Simulation summary

[rev-vdW-DF2] SiH3 adsorbed on (100)-oriented, Co/Si-terminated CoSi after predeposition of 20.5 Co atoms per nm², slab area 1.17 × 10⁻¹⁴ cm² per cell (remark: this method missed its lab check on clean surfaces; an adsorbed state may be short-lived): formation energy relative to SiH4(g) and H2(g) = -2.15 eV, ΔE_ads relative to the clean surface (positive = weaker adsorption) = -0.94 eV
[rev-vdW-DF2] SiCl adsorbed on Si-terminated MnP-type RhSi(011) (axes b < a < c) (remark: this method missed its lab check): formation energy referenced to gas-phase SiH4, HCl and H2 = -1.59 eV